Computed values

[TPSS] N1 W1 (P6_3mc): density of states N(E) averaged over approximately EF ± 0.2 eV = 0.711 states/eV per atom, ⟨vF⟩ = 3.464 10⁵ m/s
[r2SCAN] Al1 Cr3 Li4 O8 (C2): largest on-site spin moment = 2.850 Bohr magnetons
[rVV10] Ge1 S2 Se2 Si1 (P1), 58% unlike-species pairs, P1 ordering (remark: doubtful): directionally averaged hole effective mass (harmonic mean) = 0.640 mₑ
[LDA] alpha-Sr3P2O8, biaxially strained by +1.6% in the (0001) plane: unit-cell parameter a = 5.392 Å, unit-cell edge length c = 19.33 Å, density = 4.635 g cm⁻³, mean distance to the closest neighbouring atom = 1.749 Å, minimum distance from Sr to its nearest neighbors = 2.373 Å, longest Sr–neighbour distance in the first coordination sphere = 2.752 Å [experimental value: unstrained Sr3P2O8 (rhombohedral, R-3m): a = 5.389, c = 19.79 Å (hexagonal axes); unstrained Sr3P2O8 (trigonal, R-3m): density 4.53 g/cm³]
[PBEsol] LiSbSe2 (P3m1) (remark: doubtful): electron effective mass m* = 0.11 mₑ
[PET-OMat-S (machine-learned potential)] Ga1 Nb1 Ni2 (P4/mmm) (remark: without LO-TO splitting): ω_max(Γ) = 235 cm⁻¹
[PBE+D3(BJ)] S2 W1 (P6_3/mmc), biaxially strained by +0.5% in the (0001) plane: strain energy = 0.742 meV/atom, average in-plane normal stress (+ tensile, − compressive) = 1.490 GPa
[r2SCAN] Au2 In1 Pd1 Sn4 (P2/m): density of states N(E) averaged over approximately EF ± 0.2 eV = 0.403 states/eV per atom
[PBE+U] Eu2 Ni2 Tl1 (P4/mbm): heat of formation = -0.1 eV atom⁻¹
[PBE] B5 C1 Mg3 (Amm2), biaxially strained by +2.4% in the (010) plane: longest B–neighbour distance in the first coordination sphere = 1.818 Å, lattice strain Δd/d0 of the (010) planes = -0.564 %
[PBE+D3(BJ)] Mo4 Se5 Te3 (Pm), biaxially strained by -0.5% in the (001) plane (remark: without LO-TO splitting): ω_max(Γ) = 332 cm⁻¹
[PBEsol] Al1 In1 N2 (I-42d), biaxially strained by +1.2% in the (001) plane: theoretical band gap Eg = 1.3 eV [experimental value: Al0.5In0.5N (alloy, wurtzite, P63mc): optical gap 2.56 eV (film, sputtered on sapphire, degenerate n-type 10^20-10^21 cm-3, Burstein-Moss shifted)]
[LDA+U] ilmenite-type MnSnO3 (R-3): net magnetization = 0.0 μB per atom
[LDA] Ga2 Pt1 Ru1 (P4/mmm): N(EF) = 0.258 states/eV per atom, ⟨vF⟩ = 7.580 10⁵ m/s
[LDA] Ga1 In1 O2 (P4mm) (remark: doubtful: it includes the strain energy of another functional's geometry): heat of formation = -1.3 eV atom⁻¹
[PBE] RuPdGe2 (P21), -2.4% biaxial strain in the (001) plane: strain energy = 8.920 meV/atom, average in-plane normal stress (+ tensile, − compressive) = -4.173 GPa
[PET-OMAD-S (machine-learned potential)] Ba2 Bi1 O6 Ta1 (Pmm2), biaxially strained by +3% in the (100) plane: strain energy = 9.604 meV/atom, average in-plane normal stress (+ tensile, − compressive) = 2.868 GPa
[LAK] O6 Pb1 Sr1 Ti2 (P4/mmm): theoretical band gap Eg = 2.4 eV [experimental value: Pb0.5Sr0.5TiO3 (alloy): optical gap 3.55 eV (film)]
[r2SCAN] Bi1 Cl4 La3 O4 (I4mm): directionally averaged hole effective mass (harmonic mean) = 1.958 mₑ
[PBEsol] Hf2 N4 Ti1 V1 (P4mm), at 4 gigapascals: cell volume per atom = 10 Å^3/atom
[HSE06@PBE] Al2 As3 Ga1 (P3m1): theoretical Eg (direct) = 1.891 eV
[PBE] ZrTiMo2Si4 (Pmm2): density of states N(E) averaged over approximately EF ± 0.2 eV = 0.648 states/eV per atom
[PBE+D3(BJ)] H4 K2 Mg1 (I4/mmm), biaxially strained by +2.4% in the (001) plane: strain energy = 3.019 meV/atom, average in-plane normal stress (+ tensile, − compressive) = 1.252 GPa
[PET-OMat-S (machine-learned potential)] Cs1 F6 K1 Mo1 (F-43m): frequency of the lowest Γ-point optical mode (negative values denote imaginary frequencies) = -47.89 cm⁻¹